DFT results

Crystal & Symmetry & Theory & Remark & Formation energy per atom [eV per atom] \\
\hline
TiNi$_{2}$Si$_{2}$ & No. 139 & BLYP & - & -0.47 \\
KNaO & No. 64 & r²SCAN & - & -1.16 \\
Fe3GaN & Pm-3m & HSE06 & doubtful: it includes the strain energy of another functional's geometry & 0.68 \\
SnGeSe2 & Cm & LDA & - & -0.20 \\
CaCu$_{2}$Si & No. 166 & optB88-vdW & - & -0.30 \\
La2Co3Ge & R-3m & RPA@r2SCAN & - & -0.09 \\
In2SSe2 & I41md & optB86b-vdW & doubtful: it includes the strain energy of another functional's geometry & -0.47 \\
MgHg2Zn2Te5 & I-4m2 & vdW-DF-C09 & doubtful: it includes the strain energy of another functional's geometry & -0.27 \\